Calculated properties

Mo5S6Se4 in Cm, neutral S interstitial, 30-atom cell, from the pure elements by rVV10 → energy of formation 3.07 eV